Calculated properties

compound & symmetry & case & functional & remark & result \\
\hline
reaction SiF₃-OTi(OH)₃ + HF (aqueous Si–O cleavage, Ti silicate cluster model) & - & 3 extra explicit H2O, [etchant] = 1 M, associative pathway & ωB97M-V/SMD//B3LYP-D4 & this method missed its lab check; includes the metal's uptake of water; the metal may hold too few waters; forms with a further bridge, which can be much lower, were left out & ΔG(INT3, adduct) vs. separated reactants at 25 °C -17.7 kJ mol⁻¹; Gibbs free energy of the fourth intermediate (adduct) relative to the separated reactants at 25 °C -10.3 kJ mol⁻¹; G_rel of the 5th TS (Si-O bond scission, T = 25 °C, referenced to separated reactants) 4.5 kJ mol⁻¹; ΔG_PC relative to isolated reactants (T = 25 °C) -15.4 kJ mol⁻¹ \\
a free-standing (011) film of 8 cation layers cut from polar orthorhombic (Pca21) Hf0.5Zr0.5O2 & - & polar axis c, Hf and Zr in alternate planes, with 1 × (O replaced by NH) on each face per 37 Å² cell & HSE06 on r2SCAN+rVV10 geometries & not checked against measurements; it may have no barrier to the lower form; sensitive to the arrangement of H; only metastable; the k-mesh can miss a band edge & ionization energy at the positive polar face 5.61 eV; E_vac − E_VBM at the negative polar surface 6.82 eV; E_vac − E_CBM at the positive polar face 1.47 eV; EA (negative polar face) 2.68 eV; computed band gap (counting any surface states) 4.14 eV \\
clean (101̄0) surface of GaN & - & N atom (in H7NSi3; bonded to 3 Si) of reacted trisilylamine (split into H7NSi3 (on N) and 2 × H (on Ga)), surface concentration Γ = 1.01 nm⁻² & HSE06 ΔSCF on r2SCAN+rVV10 geometries & not checked against measurements; other products may be lower & shift in N 1s core ionisation energy relative to nitrogen attached to 3 Si in SiH₃(NSi₂H₆) gas -0.72 eV \\
splitting of adsorbed SiHCl₃ into adsorbed SiCl₃ and one hydrogen adatom on Si-terminated TaSi₂(101̄2) with silicon predeposited at an areal density of 7.9 atoms/nm² & - & 1.53 nm² of surface per periodic cell & optB88-vdW//rev-vdW-DF2 & not checked against measurements & energy of reaction with all species adsorbed separately -0.05 eV \\
amorphous In-Zn oxide (In:Zn = 2:1) & - & In atom (bonded to 5 O; 3.73 Å from the defect) at an O vacancy holding one H (charge -1; as H on metal; the missing O was bonded to 3 In; nearest metals In at 1.8 Å, In at 2.1 Å, In at 2.7 Å, In at 3.5 Å and In at 3.6 Å) & r2SCAN meta-GGA & such values missed their lab check, which had only other elements; a learned potential made the glass; it may ionize in a larger cell; metals trap two of the electrons, and in HSE06 such forms are almost never as stable as charge +1 & quadrupole coupling constant C_Q of ¹¹⁵In -193 MHz; asymmetry η_Q of the quadrupole coupling tensor 0.80 \\
F- and NH-terminated amorphous Si₃N₄ (4.3 and 4.3 per nm², respectively) & - & C atom (bonded to 3 H and O) of intact adsorbed MeOH, surface concentration Γ = 0.86 nm⁻² & PBEsol ΔSCF on r2SCAN+rVV10 geometries & its lab check passed, but had no case like this; one small patch, and a learned potential made the glass; the surface is metastable, as it has a lower form & C 1s core-level binding energy (CLBE, from the surface's pre-adsorption vacuum level, aligned to one measured peak) 292.07 eV \\
corundum (Al₂O₃) & - & Cu interstitial (Cuᵢ), spin magnetic moments of 1 and 0 μB in charge states 0 and -1, respectively, metastable in charge state 0 & HISS + one-dimensional multiphonon theory with HSE06 coupling & one charge is never the lowest (negative U); one vibration describes it poorly; near or past the s-wave limit, so it only shows fast capture; such values missed their lab check badly, and real capture can be far faster & direct nonradiative multiphonon electron capture cross section at T = 300 K, initial charge state 0 3.2e-13 cm² \\
CuBe & Pm3̄m & cleavage along the (110) plane, cleaved between atomic layers 1.89 Å apart, each surface terminated by both Cu and Be & r2SCAN meta-GGA & - & tensile stress across the cleavage plane when rigidly opened by 0.15 Å 15.4 GPa; tensile stress across the cleavage plane when rigidly opened by 0.3 Å 24.0 GPa; tensile stress across the cleavage plane when rigidly opened by 0.45 Å 27.6 GPa; tensile stress across the cleavage plane when rigidly opened by 0.6 Å 28.2 GPa; tensile stress across the cleavage plane when rigidly opened by 0.8 Å 26.2 GPa; tensile stress across the cleavage plane when rigidly opened by 1.05 Å 21.7 GPa \\
wurtzite AlN & P6₃mc & Y–H complex (Y(Al)–Hᵢ), charge +1, Cs symmetry, local vibrational mode: the 2nd highest of 4, a bend or wag of H across its bond to N & r2SCAN meta-GGA & - & fractional contribution of the defect's hydrogen atom to the kinetic energy of the mode 0.89; fraction of the mode's kinetic energy on one N atom 1.02 Å from the defect H atom 0.02; angle of the mode eigenvector to the crystallographic c axis at the defect's hydrogen atom 19 degrees \\
one adsorbed tungsten atom at a step with a triangular microfacet (B type) on the (0001) surface of ruthenium & - & - & transition-state theory on RPBE with PBEsol's prefactor & the same calculation in r2SCAN+rVV10 missed its lab check on barriers; the adatom is metastable, as it's lower once it enters or rearranges the surface & per-path rate constant for adatom hopping on the terrace at 25 °C 300 s⁻¹; per-path rate constant for adatom hopping on the terrace at 100 °C 29000 s⁻¹; per-path rate constant for adatom hopping on the terrace at 250 °C 5.4e+06 s⁻¹; per-path rate constant for adatom hopping on the terrace at 400 °C 9.8e+07 s⁻¹ \\
reaction HfCp2* → Hf(Cp)* + (Cp)* on Hf/N-terminated HfN(100) & - & - & harmonic transition-state theory on RPBE//rev-vdW-DF2 & DFT didn't follow the whole path & log10 of the forward rate coefficient in s⁻¹ at 200 °C 6.4; log10 of the forward rate coefficient in s⁻¹ at 300 °C 7.7; log10 of the forward rate coefficient in s⁻¹ at 400 °C 8.7; common logarithm of the rate constant of the back reaction in s⁻¹ per site, at 300 °C and unit coverages 4.8 \\
aminated monoclinic HfO2(001), with 3.8 bridging NH2 and 3.8 bridging OH per nm², then modified (added HCl: 1.9 per nm²) & - & recoil ejection of Cl from the surface, Cl atom 0.96 Å below the topmost atom, with 2 Cl-Hf bonds to the surface, 6.975 eV recoil along the outward surface normal, 1.06 nm² cell, 0 K, single trajectory & r2SCAN molecular dynamics & - & instantaneous E_k of Cl in the surface-normal direction at 8.68 fs 6.56 eV; instantaneous E_k of Cl in the surface-normal direction at 17.68 fs 5.95 eV; instantaneous E_k of Cl in the surface-normal direction at 26.68 fs 5.45 eV; instantaneous E_k of Cl in the surface-normal direction at 35.68 fs 5.03 eV; instantaneous E_k of Cl in the surface-normal direction at 46.18 fs 4.59 eV; instantaneous E_k of Cl in the surface-normal direction at 55.18 fs 4.25 eV \\
amorphous 1:1:4 indium-gallium-zinc oxide & - & O atom (bonded to 1 Ga and 2 Zn; to 1 Ga and 3 Zn without the defect; 2.63 Å from the defect) at interstitial H (charge -1; as a hydroxyl; nearest metals Ga at 2.4 Å, Ga at 2.6 Å, Ga at 2.6 Å, Zn at 2.7 Å and Zn at 2.8 Å) & r2SCAN meta-GGA & not checked against measurements; a learned potential made the glass; it may ionize in a larger cell; metals trap two of the electrons, and in HSE06 such forms are almost never as stable as charge +1; includes a lasting rearrangement of the glass; without the cell's charged background, about 0.2 eV higher per unit of positive charge; with the core hole its sign may differ & O 1s binding energy shift in the initial-state approximation, relative to the O mean in the pristine film -0.11 eV; initial-state O 1s core-level shift (CLS) from the same atom's binding energy in the pristine structure -0.08 eV \\
Al & Fm-3m & S migration by the interstitial mechanism & r2SCAN meta-GGA & not checked against measurements; the barrier differs much at the rougher settings that chose the path & activation barrier for 3D migration neglecting zero-point vibrational energy 0.44 eV; ZPE-corrected migration barrier for 3D diffusion 0.41 eV \\
ordered Mg₀.₇₅Cd₀.₂₅Te & P4̄3m & H interstitial (Hᵢ), ordered phase of the alloy & HSE06 hybrid DFT & a lower state may be missing & maximum stable charge state, q_max 1 e; lowest value of q among the stable charge states -1 e \\
amorphous Ga-Zn-O with Ga:Zn = 2:1 & - & O atom (neighbours Ga at 1.86 Å (which has 4 O), Ga at 1.89 Å (4 O), Ga at 2.00 Å (4 O); 2.62 Å from the defect) at an O vacancy (charge +1; the missing O was bonded to 2 Ga and 1 Zn; nearest metals Ga at 1.6 Å, Zn at 1.8 Å, Ga at 3.1 Å, Zn at 3.3 Å and Ga at 3.5 Å) & LAK on r2SCAN geometries & a learned potential made the glass; this form is never the stable one in HSE06 & local s spin magnetization inside the PAW sphere 0.009 electrons; p-orbital spin population in the atom's PAW sphere 0.037 electrons \\
YAG (Y₃Al₅O₁₂) & - & B interstitial (Bᵢ) & DD-RSH-CAM & a lower state may be missing; the carriers may be the host's own; a charge may not be stable; the host's gap may be too wide; this method missed its lab check & E(3-/2-) - E_VBM 7.26 eV; E_CBM - E(3-/2-) 0.81 eV \\
amorphous Ga-Zn-O with Ga:Zn = 1:5 & - & H atom (neighbours Zn at 1.66 Å (which has 3 O), Zn at 1.68 Å (3 O); nearest O at 2.70 and 2.72 Å) at an O vacancy holding two H (charge 0; as two H on metals; the missing O was bonded to 2 Ga and 1 Zn; nearest metals Ga at 1.8 Å, Zn at 2.0 Å, Ga at 2.8 Å, Zn at 3.2 Å and Zn at 3.3 Å) & r2SCAN meta-GGA & such values missed their lab check, which had only other elements; a learned potential made the glass; includes a lasting rearrangement of the glass & ²H C_Q 0.057 MHz; asymmetry η_Q of the quadrupole coupling tensor 0.50 \\
reaction Ir(EtCp)(chd)* → Ir(EtCp)* + chd* on Ir(211) precovered with 7.7 NH per nm² & - & 1.82 nm² cell, chd: 1,3-cyclohexadiene & harmonic transition-state theory on optB88-vdW//rev-vdW-DF2 & the same calculation in rev-vdW-DF2 missed its lab check on clean surfaces' barriers; an adsorbate's ring lies on the surface, and has nearly left its metal; the barrier may be too high, as the path starts above the reactants' lowest state; may be too fast, as any rise to the separated fragments isn't counted & log10 of the forward rate coefficient in s⁻¹ at 200 °C 2.3; log10 of the forward rate coefficient in s⁻¹ at 300 °C 4.2; log10 of the forward rate coefficient in s⁻¹ at 400 °C 5.5 \\
clean (110) surface of InP & - & reaction Bi (adatom) + P (top layer) → Bi (top layer) + P (adatom) (an adatom's exchange into the top layer), cell cross-section 1.47 nm² parallel to the surface & r2SCAN+rVV10 & not checked against measurements & forward activation energy 1.19 eV; barrier for the back reaction out of an intermediate 0.46 eV \\
amorphous Ga-Zn oxide (Ga:Zn = 1:2) & - & Ga atom (neighbours O at 1.87, 1.89, 1.95 and 2.12 Å; H at 1.73 Å; nearest metal Zn at 2.69 Å; 1.73 Å from the defect) at an O vacancy holding one H (charge +1; as H on metal; the missing O was bonded to 2 Ga and 1 Zn; nearest metals Zn at 1.9 Å, Ga at 2.0 Å, Ga at 2.4 Å, Zn at 3.2 Å and Ga at 3.3 Å) & HSE06 on r2SCAN geometries & such values missed their lab check; a learned potential made the glass & ⁷¹Ga quadrupolar coupling constant C_Q -25.9 MHz; asymmetry η_Q of the quadrupole coupling tensor 0.48 \\
amorphous In-Ga-Zn oxide (In:Ga:Zn = 3:2:1) & - & 12 Zn atoms, defect-free, quenched sample 7 & r2SCAN meta-GGA & not checked against measurements; a learned potential made the glass & one-sigma scatter of initial-state 1s BE shifts among Zn atoms 0.35 eV; lowest initial-state Zn 1s core-level shift (CLS) with respect to the mean binding energy -0.58 eV; highest initial-state Zn 1s core-level shift (CLS) with respect to the atoms' mean binding energy 0.66 eV \\
tetragonal (P42/nmc) Hf0.5Zr0.5O2 with Ga on 3.12% of the cation sites and F on 1.56% of the anion sites & - & stress-free, one quasi-random Zr16Hf15GaO63F cell & DFT-LDA & not checked against measurements & mean optical dielectric constant 5.34 \\
amorphous 1:3:6 indium-gallium-zinc oxide & - & O atom (bonded to 1 Ga and 3 Zn; 3.43 Å from the defect) at an O vacancy (charge +2; the missing O was bonded to 1 In and 3 Zn; nearest metals Zn at 2.2 Å, Zn at 2.2 Å, Zn at 2.3 Å, In at 2.4 Å and Zn at 3.0 Å) & r2SCAN meta-GGA & such values missed their lab check; a learned potential made the glass; includes a lasting rearrangement of the glass; the sign means little, as η is near 1 & ¹⁷O C_Q -2.23 MHz; asymmetry η_Q of the quadrupole coupling tensor 0.94 \\
reaction Al(CH3)3* → Al(CH3)2* + CH3* on Al-terminated γ-TiAl(110) precovered with 3.7 CH3CH(CH3)O per nm² & - & 1.37 nm² of surface per periodic cell & r2SCAN+rVV10//rev-vdW-DF2 & this method puts whole depositions too far uphill; an adsorbed state may be short-lived; it may split as it lands; the layer rearranges into a higher form than its reference, and a lower one may exist; the search may have missed a lower arrangement of the layer; the slab's lower magnetic state isn't used & energy of reaction with all species adsorbed separately -1.10 eV \\
amorphous 2:3:1 indium-gallium-zinc oxide & - & Ga atom (bonded to 5 O at 1.83 to 2.06 Å), quenched, defect-free, sample ID 6 & r2SCAN with semicore states & such values missed their lab check; a learned potential made the glass & ⁷¹Ga quadrupolar coupling constant C_Q -7.1 MHz \\
Si(100)-(2×1), with one H on each dimer atom & - & one impact of a neutral 50 eV Ar atom, incident along the normal, aimed at a point 0.1 Å from the middle of the widest gap between the top atoms, on a line that passes 1.91 Å from Si 1.2 Å below the top and 0.15 Å from Si 2.5 Å below the top, slab at 0 K, at the moment of the greatest force on the projectile & PBEsol on r2SCAN geometries & not checked against measurements; one trajectory, not a mean & potential energy V (zero for the slab at rest with the projectile far away) 23.30 eV \\
the reaction Si2H6* + Cl* → SiH3SiH2* + HCl* on Ni-terminated δ-Ni2Si(100) (axes b < a < c) precovered with 5.7 Cl per nm² & - & 1.05 nm² cell & rev-vdW-DF2 & not checked against measurements; the layer rearranges into a higher form than its reference, and a lower one may exist; it may split as it lands; an adsorbed state may be short-lived; an adsorbate has partly split & energy of reaction with all species adsorbed separately -0.06 eV \\
amorphous In-Zn-O with In:Zn = 1:1 & - & In atom (bonded to 5 O; 2.83 Å from the defect) at interstitial H (charge +1; as a hydroxyl; nearest metals Zn at 2.5 Å, Zn at 2.6 Å, Zn at 2.6 Å, In at 2.6 Å and In at 2.8 Å) & r2SCAN meta-GGA & not checked against measurements; a learned potential made the glass; without the cell's charged background, about 0.2 eV higher per unit of positive charge; with the core hole its sign may differ & In 1s binding energy shift in the initial-state approximation, relative to the In mean in the pristine film 0.09 eV; initial-state In 1s core-level shift (CLS) from the same atom's binding energy in the pristine structure 0.10 eV \\
loss of one H atom from adsorbed CH₃CH₂I to the Rh(111) surface, leaving CH₂CH₂I* and H*, at an iodine precoverage of 5.0 atoms per nm² & - & 1.01 nm² of surface per periodic cell & r2SCAN+rVV10//rev-vdW-DF2 & the same calculation in rev-vdW-DF2 missed its lab check on clean surfaces' barriers; the slab's lower magnetic state isn't used & activation barrier relative to the adsorbed reactant 1.11 eV; E_TS − E(gas-phase reactant) 0.38 eV; change in transition-state energy from the clean surface, with both energies relative to the gas 1.74 eV \\
NbAl3 & I4/mmm & S trapped at a vacancy of Al, the lowest of the inequivalent Al sites, S next to 4 Nb and 8 Al, including the vacancy's formation, S taken from S2 gas, removed Al referred to the pure element & RPBE on rescaled r2SCAN geometries & not checked against measurements & solution energy without ZPE correction 1.41 eV; solution energy E_sol with r²SCAN ZPE 1.43 eV \\
α-cristobalite SiO2(101) with 4.9 single silanols per nm² & - & band of the C-H stretch of CH2 bonded to C and N (the higher in wavenumber of 2 such; one mode per cell) at the reacting site after the step O-H* + SiMe3(NEt2) → O-SiMe2(NEt2)* + CH4, 1.6 nm² cell & DFT (PBEsol) & such values missed their lab check in r2SCAN+rVV10; the product may have lower forms & harmonic frequency 2980 1/cm \\